rSCAN run on NaAcFeH6 [No. 156], V_H^0 defect (site 1 of 2), 27-atom cell, chemical potentials of the pure elements (remark: doubtful: it includes the strain energy of another functional's geometry) finished: formation energy E_f = 1.36 eV
PET-OMAD-S (machine-learned potential) run on PdAu4In [C2/m], neutral Au vacancy (next to 7 Au, 3 In and 2 Pd), 36-atom cell, from the pure elements finished: formation energy E_f = 0.58 eV
HSE06 run on ZrTi4VN6 [No. 1], Vac_N^0 defect (next to 3 Ti, 2 V and 1 Zr), 36-atom cell, chemical potentials of the pure elements (remark: doubtful: it includes the strain energy of another functional's geometry) finished: formation energy E_f = 2.46 eV
r²SCAN run on Nb2CSSe, V_Nb^0 defect (6-fold site) in a sheet, 35-atom cell, chemical potentials of the pure elements finished: formation energy E_f = 5.96 eV
rVV10 run on TaPt2S3Se3 [No. 156], O_i^0 defect, 36-atom cell, chemical potentials of the pure elements finished: formation energy E_f = -1.29 eV
r2SCAN+rVV10 run on Mg6VCrO8 [No. 123], Vac_O^0 defect (next to 2 Cr and 4 Mg), 32-atom cell, chemical potentials of the pure elements finished: formation energy E_f = 6.00 eV
HSE06 run on BaCaIr2N2 [No. 115], N_i^0 defect, 24-atom cell, chemical potentials of the pure elements (remark: doubtful: it includes the strain energy of another functional's geometry) finished: formation energy E_f = 1.75 eV
PBEsol run on Sr8In2P [P-1], neutral Sr vacancy (8-fold site), 33-atom cell, from the pure elements finished: formation energy E_f = 1.10 eV
HSE06 run on Fe4Pt4Ni5 [No. 2], Ni_Fe^0 defect, 26-atom cell, chemical potentials of the pure elements (remark: doubtful: it includes the strain energy of another functional's geometry) finished: formation energy E_f = 0.46 eV
vdW-DF3-opt2 run on CaMg2Cu2 [No. 12], B_i^0 defect, 45-atom cell, chemical potentials of the pure elements (remark: doubtful: it includes the strain energy of another functional's geometry) finished: formation energy E_f = 1.40 eV
HSE06 run on Sc2Pt2Ga3Al [No. 8], V_Sc^0 defect (next to 3 Al, 7 Ga and 3 Pt), 32-atom cell, chemical potentials of the pure elements (remark: doubtful: it includes the strain energy of another functional's geometry) finished: formation energy E_f = 3.61 eV
r²SCAN run on Cr2Ru [No. 227], Cr_Ru^0 defect, supercell size: 24 atoms, chemical potential limit: Cr-rich finished: formation energy E_f = 1.83 eV
SevenNet-l3i5 (machine-learned potential) run on NaSrTa2O6 [No. 65], O_i^0 defect, 30-atom cell, chemical potentials of the pure elements finished: formation energy E_f = -0.87 eV
PBEsol run on Ga5Al2As5Sb2 [No. 8], V_As^0 defect (site 4 of 5), 42-atom cell, chemical potentials of the pure elements (remark: doubtful) finished: formation energy E_f = 2.94 eV
PBEsol+D3(BJ) run on LiTlSSe [I212121], neutral S-on-Se antisite, 32-atom cell, from the pure elements (remark: doubtful: it includes the strain energy of another functional's geometry) finished: formation energy E_f = -0.26 eV
SevenNet-0 (machine-learned potential) run on BaAu2SiSe4 [No. 23], V_Ba^0 defect, 32-atom cell, chemical potentials of the pure elements finished: formation energy E_f = 4.32 eV
PBEsol run on Hf2FePtSb2 [No. 122], Pt_Sb^0 defect, 24-atom cell, chemical potentials of the pure elements (remark: doubtful) finished: formation energy E_f = 2.18 eV
r2SCAN+rVV10 run on BeZnSe2 [Pmc21], neutral Se vacancy (site 2 of 2), 32-atom cell, from the pure elements (remark: doubtful: it includes the strain energy of another functional's geometry) finished: formation energy E_f = 3.81 eV
MACE-MPA-0 (machine-learned potential) run on Be2SeTe [P-4m2], neutral O interstitial, 32-atom cell, from the pure elements finished: formation energy E_f = -1.40 eV
HSE06 run on TaMo3Se7Te [Cm], neutral Mo vacancy (next to 5 Se and 1 Te), 24-atom cell, from the pure elements (remark: doubtful: it includes the strain energy of another functional's geometry) finished: formation energy E_f = 4.80 eV
MACE-MPA-0 (machine-learned potential) run on NbWMo2Se8 [No. 44], V_Se^0 defect (site 1 of 4), 24-atom cell, chemical potentials of the pure elements (remark: doubtful: it includes the strain energy of another functional's geometry) finished: formation energy E_f = 2.69 eV
optB86b-vdW run on NiAg4Al5 [No. 6], Ni_Al^0 defect (site 1 of 5), 40-atom cell, chemical potentials of the pure elements (remark: doubtful: it includes the strain energy of another functional's geometry) finished: formation energy E_f = -0.53 eV
SOGGA11 run on Y2PtZn5 [No. 11], Pt_Zn^0 defect (9-fold site), 32-atom cell, chemical potentials of the pure elements (remark: doubtful: it includes the strain energy of another functional's geometry) finished: formation energy E_f = -1.13 eV
HSE06 run on GaAl4N5 [No. 8], V_Ga^0 defect, 50-atom cell, chemical potentials of the pure elements finished: formation energy E_f = 7.82 eV
PBEsol run on Y3Sn7 [Cmmm], neutral Sn vacancy (site 1 of 4), 30-atom cell, Y-rich finished: formation energy E_f = -0.19 eV
r²SCAN run on SnGePbSi5 [No. 8], Sn_Si^0 defect (site 3 of 3), 32-atom cell, chemical potentials of the pure elements finished: formation energy E_f = 0.05 eV
N12 run on Mg2Cd5ZnS8 [No. 8], V_S^0 defect (site 6 of 8), 32-atom cell, chemical potentials of the pure elements (remark: doubtful: it includes the strain energy of another functional's geometry) finished: formation energy E_f = 3.29 eV
HSE06 run on WMo5N3 [No. 156], Mo_W^0 defect, 36-atom cell, chemical potentials of the pure elements (remark: doubtful: it includes the strain energy of another functional's geometry) finished: formation energy E_f = -0.23 eV
MACE-MPA-0 (machine-learned potential) run on Sc2IrCu [No. 123], Sc_Ir^0 defect, 32-atom cell, chemical potentials of the pure elements finished: formation energy E_f = 2.84 eV
PET-OMAD-S (machine-learned potential) run on K2NaAg3C6N6 [No. 162], K_i^0 defect, 54-atom cell, chemical potentials of the pure elements finished: formation energy E_f = -2.40 eV
HSE06 run on YO [No. 166], V_Y^0 defect (6-fold site), supercell size: 28 atoms, chemical potential limit: Y-rich (remark: doubtful: it includes the strain energy of another functional's geometry) finished: formation energy E_f = 5.34 eV
r²SCAN run on FeCo3Ni3 [No. 176], Ni_Co^0 defect, 28-atom cell, chemical potentials of the pure elements finished: formation energy E_f = -0.01 eV